DFT results

[r2SCAN+rVV10] MgSiO3 (amorphous), reaction Mg-O + H2O → Mg-OH + H-O of one molecule with one Mg-O bond, at one 1.91 Å bond picked for a low transition state, with the attacked Mg bonded to 5 O, and the leaving O to 1 Si and 2 Mg at angles of 88° and 170° to the bond, at the transition state (remark: a learned potential made the glass; other bonds change too; the attacked bond doesn't fully break): Bader charge of the attacked Mg = 1.72 e, Bader charge of the leaving O = -1.53 e, Bader charge of the molecule's O = -1.43 e, Bader charge of the transferred H = 0.66 e